Computed values

At the GLLB-SC level, AsSe2 in C2 shows a hole mass (harmonic mean over directions) of 0.580 m_e.
At the DFT (r2SCAN) level, KLiZn3O4 in Cm, monoclinic shows a hole mass (harmonic mean over directions) of 1.119 m_e.
At the DFT (PBEsol) level, Cs5AuO2S in P4/mmm, tetragonal (remark: doubtful) shows a hole mass (harmonic mean over directions) of 1.671 m_e.
At the DFT (PBEsol) level, Sr3Al2O6 in I4/mmm, tetragonal ((100) in-plane biaxial strain of +2.4%, no out-of-plane cell relaxation) shows a hole mass (harmonic mean over directions) of 1.081 m_e, an energy relative to the unstrained cell of 11.86 meV/atom and a mean in-plane stress, positive in tension of 5.926 GPa.
According to DFT (LDA), MgMnSe2 in P-4m2, tetragonal (+1% (001) biaxial strain) has a hole mass (harmonic mean over directions) of 0.333 m_e, a largest spin moment on one atom of 4.141 μB, a magnetocrystalline anisotropy (positive for an easy axis) of 0.034 meV/atom, a magnetocrystalline anisotropy per volume (positive for an easy axis) of 0.212 MJ/m³ and an orbital moment of the most magnetic element of 0.018 μB.
According to DFT (r2SCAN), Ag2PbSiSe2Te2 in C2 has a hole mass (harmonic mean over directions) of 0.506 m_e.
According to DFT (PBEsol), Y2ScBiS6 in C2/m (remark: doubtful) has a hole mass (harmonic mean over directions) of 1.552 m_e.
According to GLLB-SC, Ti3SnO8 in P2, monoclinic (remark: doubtful) has a hole mass (harmonic mean over directions) of 1.591 m_e.
According to DFT (r2SCAN), LiIBr2 in P6_3/mmc, hexagonal has a hole mass (harmonic mean over directions) of 1.146 m_e.
At the SCAN+rVV10 level, IrSeF in P3m1, trigonal shows a hole mass (harmonic mean over directions) of 0.708 m_e.
According to DFT (r2SCAN), Ag2Al2S3Te in C2, monoclinic (+1.6% axial strain along [001] at fixed cross-section) (remark: doubtful) has a hole mass (harmonic mean over directions) of 1.276 m_e.
At the rev-vdW-DF2 level, As4SO7 in P-1, triclinic (at 3 GPa) shows a hole mass (harmonic mean over directions) of 1.105 m_e.
According to DFT (r2SCAN), Cd3Zn2Se2Te3 in R3m, rhombohedral (shear strain of +4.5% between the [1-100] and [0001] directions) has a hole mass (harmonic mean over directions) of 0.290 m_e, an energy relative to the unstrained cell of 2.850 meV/atom and a shear stress of 0.674 GPa.
At the MS-PBEl level, hexagonal WO3 in P6/mmm, hexagonal (+2% (11-20) biaxial strain) (remark: doubtful) shows a hole mass (harmonic mean over directions) of 1.921 m_e.
According to optPBE-vdW, Zn5STe4 in I-4 has a hole mass (harmonic mean over directions) of 0.208 m_e and a median energy of the optical transitions of 4.254 eV.
At the DFT (PBEsol) level, Rb2MoOCl5 in I4mm, tetragonal shows a hole mass (harmonic mean over directions) of 2.146 m_e and a largest spin moment on one atom of 0.807 μB.